Crystal  Theory  Remark  r(Ru···H) of the scissile bond in the transition structure [angstrom]  Imaginary frequency of the transition state (magnitude, rigid slab) [cm-1]  net Bader charge of the adsorbate at the transition state [e]  ZPE(TS) − ZPE(reactant state) [eV]
the reaction RuH2(PF3)* → RuH(PF3)* + H* on Ru(0001)  rev-vdW-DF2  the barrier may be too low, as DFT didn't follow the whole path  2.53  269  -0.36  -0.01